Computed values

Ga$_{2}$O$_{3}$ in the amorphous state, O atom (bonded to 3 Ga; 3.01 Å from the defect) at interstitial H (charge +1; as a hydroxyl; nearest metals Ga at 2.4 Å, Ga at 2.5 Å, Ga at 2.5 Å, Ga at 2.7 Å and Ga at 2.8 Å)
functional: r²SCAN
remark: not checked against measurements; a learned potential made the glass; without the cell's charged background, about 0.2 eV higher per unit of positive charge; with the core hole its sign may differ
O 1s BE shift (initial state only) vs. mean O BE of the defect-free film: -0.36 eV
initial-state O 1s core-level binding energy shift relative to the same atom in the defect-free structure: 0.05 eV

low-density amorphous structure of InGaZnO$_{4}$ at 5.24 grams per cubic centimetre, O atom (bonded to 2 In and 1 Ga; 2.17 Å from the defect) at interstitial H (charge +1; as a hydroxyl; nearest metals In at 2.4 Å, In at 2.6 Å, Ga at 2.9 Å, Ga at 3.0 Å and Zn at 3.2 Å)
functional: r²SCAN
remark: not checked against measurements; a learned potential made the glass; without the cell's charged background, about 0.2 eV higher per unit of positive charge; with the core hole its sign may differ
O 1s BE shift (initial state only) vs. mean O BE of the defect-free film: -0.39 eV
initial-state O 1s core-level binding energy shift relative to the same atom in the defect-free structure: 0.11 eV